Computed values

Task: estimate the r2SCAN shifted to the HSE06 gap result for Li2ScO2F in Pmmn.
Answer: refractive index along the a axis at 589 nm 1.81, refractive index along the b axis at 589 nm 1.77 and n_c(589 nm) 1.76

Q: What does r2SCAN+rVV10 shifted to the HSE06 gap give for Rb3Ce2ScS6 in C2/m?
A: The refractive index at 589 nm normal to the ab plane is 2.01, the refractive index along the a axis at 589 nm is 2.13 and the refractive index along the b axis at 589 nm is 2.13.

Q: What does r2SCAN+rVV10 shifted to the HSE06 gap give for Ca2(O2)Br2 in C2/m?
A: The principal refractive index at 589 nm (axis inclined 37° to c) is 1.74, the n(589 nm) at 41° from the a axis is 1.77 and the refractive index along the b axis at 589 nm is 1.84.

Q: What does r2SCAN shifted to the HSE06 gap give for Li2AcBS4 in I-42m?
A: The n_⊥c (λ = 589 nm) is 2.36 and the n_c(589 nm) is 2.39.

Task: estimate the r2SCAN+rVV10 shifted to the HSE06 gap result for C13H14OS in P-1.
Answer: n(589 nm) at 24° from the a axis 1.60, index of refraction at 48° to the b-axis for a wavelength of 589 nm 2.07 and index of refraction at 42° to the b-axis for a wavelength of 589 nm 2.27

Task: estimate the r2SCAN shifted to the HSE06 gap result for Li3BaP2 in C2/m.
Answer: n(589 nm) for E ⊥ bc 3.05, refractive index along the b axis at 589 nm 3.10 and n_c(589 nm) 3.15

Task: estimate the r2SCAN+rVV10 shifted to the HSE06 gap result for Rb2(C6HO4Cl2)2(C6H2O4Cl2)·6H2O in P-1.
Answer: n(589 nm) at 37° from the a axis 2.35, n(589 nm) at 54° from the a axis 2.32 and principal refractive index at 589 nm (axis inclined 38° to c) 2.97

Task: estimate the r2SCAN shifted to the HSE06 gap result for Li4TcH6 in C2/c.
Answer: refractive index along the b axis at 589 nm 2.12, principal refractive index at 589 nm (axis inclined 12° to c) 1.79 and n(589 nm) at 13° from the a axis 2.06

Task: estimate the r2SCAN shifted to the HSE06 gap result for ZrTiIr2Bi2 in Pm.
Answer: refractive index at 589 nm normal to the ab plane 5.30, refractive index along the a axis at 589 nm 5.36 and refractive index along the b axis at 589 nm 5.37

Q: What does r2SCAN shifted to the HSE06 gap give for La3CuO2Se3 in Pnma?
A: The refractive index along the a axis at 589 nm is 3.09, the refractive index along the b axis at 589 nm is 3.37 and the n_c(589 nm) is 3.07.

Task: estimate the r2SCAN+rVV10 shifted to the HSE06 gap result for Cd2Sn2AsP3 in C2.
Answer: refractive index at 589 nm normal to the ab plane 3.84, refractive index along the b axis at 589 nm 3.86 and refractive index along the a axis at 589 nm 3.91

Task: estimate the r2SCAN+rVV10 shifted to the HSE06 gap result for C18H22NiO14 in P-1.
Answer: n(589 nm) at 52° from the a axis 1.50, n(589 nm) at 43° from the a axis 1.87 and index of refraction at 37° to the b-axis for a wavelength of 589 nm 1.91

Q: What does r2SCAN+rVV10 shifted to the HSE06 gap give for Cs4Cu2BiAs in Amm2?
A: The refractive index along the a axis at 589 nm is 3.86, the refractive index along the b axis at 589 nm is 2.86 and the n_c(589 nm) is 3.53.

Task: estimate the r2SCAN+U shifted to the HSE06 gap result for In2TiF6 in P-3m1.
Answer: n_⊥c (λ = 589 nm) 2.04 and n_c(589 nm) 1.95

Q: What does r2SCAN+rVV10 shifted to the HSE06 gap give for NaNbOBr4 in C2?
A: The refractive index along the b axis at 589 nm is 2.12, the refractive index at 589 nm for light polarized almost perpendicular to the bc plane is 2.46 and the principal refractive index at 589 nm (axis inclined 7° to c) is 2.58.

Q: What does r2SCAN+rVV10 shifted to the HSE06 gap give for C14H18Cl2N2Pd in P-1?
A: The index of refraction at 27° to the b-axis for a wavelength of 589 nm is 1.69, the principal refractive index at 589 nm (axis inclined 51° to c) is 1.83 and the n(589 nm) at 38° from the a axis is 1.90.

Task: estimate the r2SCAN+rVV10 shifted to the HSE06 gap result for C15H17ClO in P2_1.
Answer: refractive index along the b axis at 589 nm 1.66, n(589 nm) at 45° from the a axis 1.74 and principal refractive index at 589 nm (axis inclined 35° to c) 2.06

Q: What does r2SCAN+rVV10 shifted to the HSE06 gap give for LiLaSe2 in R-3m?
A: The n_⊥c (λ = 589 nm) is 2.69 and the n_c(589 nm) is 2.59.

Q: What does r2SCAN+rVV10 shifted to the HSE06 gap give for K2TlAuCl6 in P-1?
A: The refractive index at 589 nm approximately along c* is 2.39, the n(589 nm) at 29° from the a axis is 2.29 and the index of refraction at 54° to the b-axis for a wavelength of 589 nm is 3.79.

Task: estimate the r2SCAN+rVV10 shifted to the HSE06 gap result for C8H4N8 in P2_1.
Answer: principal refractive index at 589 nm (axis inclined 16° to c) 1.80, refractive index along the b axis at 589 nm 2.00 and n(589 nm) at 30° from the a axis 2.19

Task: estimate the r2SCAN shifted to the HSE06 gap result for Ba2CuF6 in Cmce.
Answer: refractive index along the a axis at 589 nm 1.55, refractive index along the b axis at 589 nm 1.59 and n_c(589 nm) 1.58

Task: estimate the r2SCAN shifted to the HSE06 gap result for NaAg2AsS4 in I-42m.
Answer: n_⊥c (λ = 589 nm) 2.64 and n_c(589 nm) 2.69

Q: What does r2SCAN shifted to the HSE06 gap give for Tl2U3TiO12 in R-3m?
A: The n_⊥c (λ = 589 nm) is 2.17 and the n_c(589 nm) is 2.20.

Task: estimate the r2SCAN shifted to the HSE06 gap result for LiAgO2 in P4_2/mmc.
Answer: n_⊥c (λ = 589 nm) 2.58 and n_c(589 nm) 2.70

Task: estimate the r2SCAN+rVV10 shifted to the HSE06 gap result for C6H5ClIN in P2_12_12_1.
Answer: refractive index along the a axis at 589 nm 1.74, refractive index along the b axis at 589 nm 1.94 and n_c(589 nm) 2.10

Q: What does r2SCAN shifted to the HSE06 gap give for La2MgH8 in Immm?
A: The refractive index along the a axis at 589 nm is 2.70, the refractive index along the b axis at 589 nm is 2.47 and the n_c(589 nm) is 2.52.

Task: estimate the r2SCAN+U shifted to the HSE06 gap result for Mn2CrO4 in C2/c.
Answer: refractive index at 589 nm normal to the ab plane 2.14, refractive index along the b axis at 589 nm 2.27 and refractive index along the a axis at 589 nm 2.32

Q: What does r2SCAN+U shifted to the HSE06 gap give for nickel manganite in P1?
A: The index of refraction at 32° to the b-axis for a wavelength of 589 nm is 2.64, the n(589 nm) at 14° from the a axis is 2.69 and the principal refractive index at 589 nm (axis inclined 21° to c) is 2.77.

Q: What does r2SCAN shifted to the HSE06 gap give for K2LaBiO4 in P2/m?
A: The refractive index at 589 nm normal to the ab plane is 2.03, the refractive index along the b axis at 589 nm is 2.19 and the refractive index along the a axis at 589 nm is 2.19.

Experiment gives CuSO4 (hydrocyanite) a refractive index of 1.733 (at 589 nm). Experiment gives CuSO4 (orthorhombic) a refractive index of 1.739 (single value listed).
Task: estimate the r2SCAN+rVV10 shifted to the HSE06 gap result for copper sulfate in Pban.
Answer: refractive index along the a axis at 589 nm 2.01, refractive index along the b axis at 589 nm 1.71 and n_c(589 nm) 2.01

Task: estimate the r2SCAN shifted to the HSE06 gap result for Tl3Mg2PaS6 in C2/m.
Answer: refractive index along the b axis at 589 nm 2.78, refractive index along the a axis at 589 nm 2.79 and refractive index at 589 nm normal to the ab plane 2.98

Measurements on CrO3 (Ama2) find a refractive index of 1.722 (film, at 248 nm) and a refractive index of 1.634 (film, at 193 nm).
Q: What does r2SCAN+rVV10 shifted to the HSE06 gap give for chromium trioxide in P2_1/c?
A: The n_c(589 nm) is 2.21, the refractive index along the b axis at 589 nm is 2.24 and the n(589 nm) for E ⊥ bc is 2.30.